According to DFT (r2SCAN), vanadium replacing Nb in AuNb (Cmme, #67) (1 in 16) has an energy of substitution of 0.37 eV.
According to r²SCAN+SOC, Ti replacing Sc (site 2 of 3) in SnIr6Sc5 (C2/m, #12) (1 in 10) has an energy of substitution of 0.45 eV.
At the DFT (PBEsol) level, Hf replacing Ti in TiLa3Sb5 (P63/mcm, #193) (1 in 4) shows an energy of substitution of -0.19 eV.
At the MACE-MPA-0 (machine-learned potential) level, Ba replacing Sr in WCa2SrN4 (Pmn21, #31) (1 in 4) shows an energy of substitution of 0.34 eV.